Simulation summary

With HSE06, we obtain for YCuSnS3 (Ama2) a calculated largest Eg near the Fermi energy of 2.095 eV and a calculated ε(lowest unoccupied) − ε(highest occupied) of 2.095 eV.